zinc hafnium zirconium oxide Zn2HfZrO6 (R3, #146) by SevenNet-l3i5 (machine-learned potential) -> enthalpy of mixing ΔH_mix from the R3c end members ZnZrO3 and ZnHfO3 0.072 meV atom⁻¹
phenacite-type Ge3N4, neutral V_Ge, in the nitrogen-rich limit, using a cell of 28 atoms by WC (remark: doubtful: it includes the strain energy of another functional's geometry) -> defect formation energy 8.13 eV
sodium lithium carbide Na5LiC6 (Imm2, #44), (010) surface, film thickness 6.1 Å by GGA-PBEsol -> calculated smallest valence-to-conduction band gap at the same k-point 3.467 eV
ordered Mg0.5Cd0.5S (P3m1, #156), P_S (next to 3 Cd and 1 Mg), 1 in every 18 substituted by PBE+D3(BJ) -> total magnetic moment per cell 0.998 Bohr magnetons, max. atomic spin moment ms 0.220 Bohr magnetons
ScTaN2 (P63/mmc), O substituting for N, 1 in 16 by GGA-PBEsol -> density of states N(E) averaged over approximately EF ± 0.4 eV 0.210 states/eV per atom
scandium cadmium indium oxide ScCdInO4 (R3m, #160), (11-20) surface, film thickness 5.2 Å by MACE-MPA-0 (machine-learned potential) -> γ_surf 0.99 J/m2
intermetallic NiCu5(001) slab (P2/m, #10), film thickness 12.5 Å by GGA-PBEsol (remark: doubtful: it includes the strain energy of another functional's geometry) -> γ_surf 1.69 J/m2
rock-salt RbBr(001) slab (Fm-3m, #225), film thickness 17.0 Å by LDA -> electron affinity 1.34 eV
indium gallium aluminum nitride InGaAl2N4 (P3m1, #156), (11-20) surface, film thickness 8.1 Å by AM05 -> VBM depth below vacuum 5.30 eV
L21 MnCo2Sb(110) slab, film thickness 4.2 Å by LDA -> electron work function 4.26 eV
Si-I, neutral F_i, 32-atom supercell, elemental reference states by WC (remark: doubtful: it includes the strain energy of another functional's geometry) -> defect formation energy -1.54 eV
HfO2 (P42/nmc), (100) surface, 5.4 Å film by AM05 (remark: doubtful: it includes the strain energy of another functional's geometry) -> γ_surf 1.86 J/m2